Simulation summary

Task: estimate the PBEsol result for Cu2 Rh1 Se4 (#10).
Answer: V/N 18.4 Å³/atom

Q: What does PBEsol give for As4 Cd2 Ge1 Pb1 (#42)?
A: The V/N is 27.1 Å³/atom.

Q: What does r2SCAN+D3(BJ) give for TaNb3S8 (R-3m)?
A: The V/N is 19.8 Å³/atom.

Q: What does BEEF-vdW give for Ga1 Pd6 Sr2 (#12)?
A: The V/N is 20.2 Å³/atom.

Task: estimate the rev-vdW-DF2 result for ordered Hf0.75Ti0.25Te2 (#166).
Answer: V/N 30.9 Å³/atom

Q: What does PBEsol give for L12 PtCu3?
A: The V/N is 12.3 Å³/atom.

Task: estimate the PET-MAD-S 1.6 (machine-learned potential) result for In1 La1 O1 Se2 (#129).
Answer: V/N 22.9 Å³/atom

Task: estimate the r2SCAN result for In1 La2 Rh2 (#64).
Answer: V/N 23.8 Å³/atom

Task: estimate the r2SCAN result for Pb4 S3 Se2 Sn4 Te3 (#12).
Answer: V/N 29.3 Å³/atom

Task: estimate the r2SCAN result for Co1 Ir2 Ti4 (#166).
Answer: V/N 15.9 Å³/atom

Task: estimate the r2SCAN result for Ba4 Cd4 Pd5 Rh3 (#8).
Answer: V/N 25.5 Å³/atom

Task: estimate the MACE-MPA-0 (machine-learned potential) result for Pt4GaSn (P4/mmm).
Answer: V/N 18.3 Å³/atom